First-principles data

1. gas-phase dissociation InMe2(nBu) → InMe(nBu) + CH3: ωB97M-V//ωB97X-D3(BJ) (remark: not checked against measurements) 0 K bond dissociation energy 2.76 eV
2. the gas-phase dissociation CHF2CN → CHFCN + F, parent molecule: difluoroacetonitrile: PBE0-D3(BJ)//ωB97X-D3(BJ) (remark: not checked against measurements) 0 K bond dissociation energy 4.35 eV
3. the gas-phase dissociation IrO2H2 → Ir(O)H2 + O: ωB97M-V//ωB97X-D3(BJ) (remark: not checked against measurements) 0 K bond dissociation energy 4.55 eV
4. dissociation of gaseous TaCl2(NH2) into TaCl2 and NH2: ωB97M-V//ωB97X-D3(BJ) (remark: not checked against measurements; a ground state's spin is unsure; spin-contaminated) 0 K bond dissociation energy 4.57 eV
5. fragmentation of BS into boron and sulfur atoms in the vapor phase: r2SCAN-D4//ωB97X-D3(BJ) (remark: not checked against measurements) 0 K bond dissociation energy 6.11 eV
6. the gas-phase dissociation BiBr → Bi + Br: PBE0-D3(BJ)//ωB97X-D3(BJ) (remark: not checked against measurements) 0 K bond dissociation energy 2.73 eV
7. CF2BrCF2Br(g) dissociating to CF2Br(g) + CF2Br(g), parent molecule: 1,2-dibromotetrafluoroethane: r2SCAN-D4//ωB97X-D3(BJ) (remark: not checked against measurements) 0 K bond dissociation energy 3.37 eV
8. Cl atom loss from gaseous B(SiCl3)Cl2 to form B(SiCl3)Cl: CCSD(T)//ωB97X-D3(BJ) (remark: not checked against measurements) 0 K bond dissociation energy 5.04 eV
9. gas-phase dissociation Rh(iPr-amd)(CO) → Rh(CO) + iPr-amd, iPr-amd: N,N'-diisopropylacetamidinato: ωB97M-V//ωB97X-D3(BJ) (remark: not checked against measurements) 0 K bond dissociation energy 3.14 eV
10. gas-phase dissociation ZrCp(NMe2) → Zr(NMe2) + Cp: PBE0-D3(BJ)//ωB97X-D3(BJ) (remark: not checked against measurements; a ground state's spin is unsure) 0 K bond dissociation energy 4.58 eV
11. dissociation of gaseous Co(SiCl3)(CO)4 into Co(CO)4 and SiCl3: ωB97M-V//ωB97X-D3(BJ) (remark: not checked against measurements; the double hybrid and the other functionals disagree) 0 K bond dissociation energy 2.55 eV
12. the gas-phase dissociation Ge(NHMe)4 → Ge(NHMe)3 + NHMe: ωB97M-V//ωB97X-D3(BJ) (remark: not checked against measurements) 0 K bond dissociation energy 3.43 eV
13. dissociation of gaseous GaCl(OH)2 into GaCl(OH) and OH: PBE0-D3(BJ)//ωB97X-D3(BJ) (remark: not checked against measurements) 0 K bond dissociation energy 4.12 eV
14. F atom loss from gaseous RhH2F to form RhH2: ωB97M-V//ωB97X-D3(BJ) (remark: not checked against measurements; a species has a lower, rearranged form) 0 K bond dissociation energy 3.64 eV
15. gas-phase dissociation Zn(OSiMe3)2 → Zn(OSiMe3) + OSiMe3: PBE0-D3(BJ)//ωB97X-D3(BJ) (remark: not checked against measurements) 0 K bond dissociation energy 4.26 eV
16. the gas-phase dissociation OsH3 → OsH2 + H: ωB97M-V//ωB97X-D3(BJ) (remark: not checked against measurements) 0 K bond dissociation energy 2.97 eV
17. gas-phase dissociation HNMe2 → NMe2 + H, parent molecule: dimethylamine: B2GP-PLYP-D3(BJ)//ωB97X-D3(BJ) (remark: not checked against measurements) 0 K bond dissociation energy 3.87 eV
18. the gas-phase dissociation AlCl(NiPr2) → AlCl + NiPr2: r2SCAN-D4//ωB97X-D3(BJ) (remark: not checked against measurements) 0 K bond dissociation energy 1.95 eV
19. H atom loss from gaseous CHF2CHF to form C2HF3, parent molecule: 1,2,2-trifluoroethyl radical: PBE0-D3(BJ)//ωB97X-D3(BJ) (remark: not checked against measurements) 0 K bond dissociation energy 1.86 eV
20. dissociation of gaseous V(OH)2 into V(OH) and OH: r2SCAN-D4//ωB97X-D3(BJ) (remark: not checked against measurements) 0 K bond dissociation energy 5.05 eV
21. gas-phase dissociation SiMe3(SH) → SiMe2(SH) + CH3: CCSD(T)//ωB97X-D3(BJ) (remark: not checked against measurements) 0 K bond dissociation energy 3.88 eV
22. the gas-phase dissociation SbO → Sb + O: B2GP-PLYP-D3(BJ)//ωB97X-D3(BJ) (remark: not checked against measurements) 0 K bond dissociation energy 4.26 eV
23. the gas-phase dissociation InCl(OMe) → In(OMe) + Cl: B2GP-PLYP-D3(BJ)//ωB97X-D3(BJ) (remark: not checked against measurements) 0 K bond dissociation energy 1.91 eV
24. Cl atom loss from gaseous ZnCl(OSiH3) to form Zn(OSiH3): CCSD(T)//ωB97X-D3(BJ) (remark: not checked against measurements) 0 K bond dissociation energy 4.52 eV